1. willemite-II silicon nitride, S<sub>N</sub> center, 1/16 substitution: WC (remark: doubtful: it includes the strain energy of another functional's geometry) substitutional energy 5.04 eV
2. WNb<sub>3</sub> [Fm-3m], Ta<sub>W</sub> center, 1/8 substitution: DFT (PBE) substitutional energy 0.15 eV
3. Sn<sub>2</sub>Au<sub>7</sub>Cs<sub>4</sub> [R-3m], Li<sub>Au</sub> center (6-fold site), 1/14 substitution: PET-OMat-S (machine-learned potential) substitutional energy -0.01 eV
4. As<sub>3</sub>SbSe<sub>3</sub>Te<sub>3</sub> [P1], Hf<sub>As</sub> center (next to 3 Se and 3 Te), 1/9 substitution: DFT (PBEsol) (remark: doubtful) substitutional energy -2.42 eV
5. Sc3InN4 [P4/mmm], C substituting for N (next to 1 In and 5 Sc), 1 in 16: r2SCAN meta-GGA substitutional energy 3.93 eV
6. Hf3ZrO8 [Pmm2], In substituting for Hf (site 1 of 2), 1 in 6: DFT (PBEsol) (remark: doubtful) substitutional energy 8.00 eV
7. ZnN<sub>2</sub>O<sub>6</sub> [Pa-3], Ga<sub>Zn</sub> center, 1/4 substitution: RPBE (remark: doubtful: it includes the strain energy of another functional's geometry) substitutional energy 1.89 eV
8. 4H-silicon carbide, B<sub>C</sub> center (site 1 of 2), 1/16 substitution: LAK (remark: doubtful: it includes the strain energy of another functional's geometry) substitutional energy 2.48 eV
9. zincblende gallium nitride [F-43m], P<sub>N</sub> center, 1/16 substitution: SevenNet-l3i5 (machine-learned potential) substitutional energy 2.48 eV
10. B<sub>2</sub>Al<sub>3</sub>P<sub>4</sub>As [R3m], Ge<sub>P</sub> center (site 2 of 4), 1/16 substitution: optB86b-vdW (remark: doubtful: it includes the strain energy of another functional's geometry) substitutional energy 0.69 eV
11. silver nitrite (AgNO<sub>2</sub>) [Imm2], S<sub>N</sub> center, 1/8 substitution: PET-OMat-S+D3(BJ) (machine-learned potential) substitutional energy -1.35 eV
12. KNbO3 [P4mm], Ba substituting for K, 1 in 8: DFT (PBEsol) (remark: doubtful) substitutional energy -2.51 eV
13. SnSiO<sub>4</sub> [Cmmm], Sb<sub>Sn</sub> center, 1/4 substitution: PBE+D3 substitutional energy 2.10 eV
14. chalcopyrite copper gallium diselenide [I-42d], Ge<sub>Ga</sub> center, 1/8 substitution: DFT (PBEsol) substitutional energy 1.43 eV
15. In<sub>2</sub>NSb [P-4m2], As<sub>N</sub> center, 1/8 substitution: DFT (PBEsol) substitutional energy -1.11 eV
16. MoW<sub>4</sub>Si<sub>10</sub> [Fmmm], Ti<sub>W</sub> center (site 1 of 2), 1/12 substitution: PET-OMat-S (machine-learned potential) substitutional energy -0.36 eV
17. Sn<sub>4</sub>Pb<sub>2</sub>S<sub>3</sub>Se<sub>3</sub> [Pm], Bi<sub>Se</sub> center (site 1 of 3), 1/6 substitution: PET-OMAD-S (machine-learned potential) substitutional energy 1.63 eV
18. In3GaSe3S [P3m1], Hg substituting for Ga, 1 in 4: PBE+D3 (remark: doubtful: it includes the strain energy of another functional's geometry) substitutional energy 1.08 eV
19. Ag<sub>3</sub>SbSe<sub>3</sub> [R3c], Cd<sub>Sb</sub> center, 1/4 substitution: revPBE (remark: doubtful: it includes the strain energy of another functional's geometry) substitutional energy 0.09 eV
20. HfMgB<sub>4</sub> [Pmmm], Ag<sub>Mg</sub> center, 1/4 substitution: DFT (PBEsol) substitutional energy 2.16 eV
21. Li2NbBiO6 [R-3], W substituting for Nb, 1 in 4: MS2 (remark: doubtful: it includes the strain energy of another functional's geometry) substitutional energy 0.92 eV
22. Sn<sub>2</sub>Cd<sub>2</sub>GeO<sub>8</sub> [P-1], Sb<sub>Sn</sub> center, 1/4 substitution: DFT-LDA (remark: doubtful: it includes the strain energy of another functional's geometry) substitutional energy 1.48 eV
23. Ga<sub>3</sub>Al<sub>2</sub>As<sub>5</sub> [Cm], Ge<sub>Al</sub> center (site 2 of 2), 1/6 substitution: SevenNet-0+D3(BJ) (machine-learned potential) substitutional energy 0.97 eV
24. SrZrB4C4 [P4/m], Y substituting for Sr, 1 in 4: DFT-LDA (remark: doubtful: it includes the strain energy of another functional's geometry) substitutional energy -1.16 eV